Calculated properties

Compound & Space group & System & Method & Remark & Result \\
\hline
Ir & Fm-3m & free-standing 1.77 nm thick (110) film, 13 atomic layers & r2SCAN & - & geometry-optimised interlayer separation (layers 1 and 2 from the top) 1.170 angstrom; geometry-optimised interlayer separation (layers 2 and 3 from the top) 1.443 angstrom; geometry-optimised interlayer separation (layers 3 and 4 from the top) 1.351 angstrom \\
NiSi & Pnma & free-standing 0.67 nm thick (010) film, 4 atomic layers, with 3.5 F atoms/nm² adsorbed in an ordered layer on the top face & r2SCAN & - & geometry-optimised interlayer separation (layers 1 and 2 from the top) 1.507 angstrom; geometry-optimised interlayer separation (layers 2 and 3 from the top) 1.658 angstrom; geometry-optimised interlayer separation (layers 3 and 4 from the top) 1.570 angstrom \\
NiAl & No. 221 & freestanding 0.61-nm-thick (110)-oriented thin film, 3 atomic planes, ordered array of 8.6 Cl adatoms per nm² on the upper surface & r2SCAN & - & geometry-optimised interlayer separation (layers 1 and 2 from the top) 1.964 angstrom; geometry-optimised interlayer separation (layers 2 and 3 from the top) 2.022 angstrom \\
RuAl & Pm-3m & free-standing 1.12 nm thick (111) film, 13 atomic layers, both faces Al-terminated, with 6.5 N atoms/nm² adsorbed in an ordered layer on the top face & r2SCAN & the adsorbed layer is unstable against desorbing as molecules & geometry-optimised interlayer separation (layers 1 and 2 from the top) 0.921 angstrom; geometry-optimised interlayer separation (layers 2 and 3 from the top) 0.772 angstrom; geometry-optimised interlayer separation (layers 3 and 4 from the top) 0.812 angstrom \\
CoSi & P213 & free-standing 1.1 nm thick (100) film, 20 atomic layers, both faces Co/Si-terminated and cut 0.87 Å above the next Co/Si layer & r2SCAN & magnetic here, unlike the bulk, perhaps spuriously & relaxed interlayer distance between layers 1 and 2 from the top (negative because their order is reversed) -0.022 angstrom; geometry-optimised interlayer separation (layers 2 and 3 from the top) 0.614 angstrom; geometry-optimised interlayer separation (layers 3 and 4 from the top) 0.258 angstrom \\
Ru & No. 194 & freestanding 0.41-nm-thick (11$\bar{2}$0)-oriented thin film, number of atomic layers N = 3 & r2SCAN & magnetic here, unlike the bulk, perhaps spuriously & geometry-optimised interlayer separation (layers 1 and 2 from the top) 1.235 angstrom; geometry-optimised interlayer separation (layers 2 and 3 from the top) 1.235 angstrom \\
Co & No. 225 & freestanding 0.4-nm-thick (111)-oriented thin film, number of atomic layers N = 2 & PBEsol & - & geometry-optimised interlayer separation (layers 1 and 2 from the top) 1.888 angstrom \\